First-principles data

Formula	Functional	Bulk modulus B_0 [GPa]
antiperovskite InLa3O	MACE-MPA-0 (machine-learned potential)	69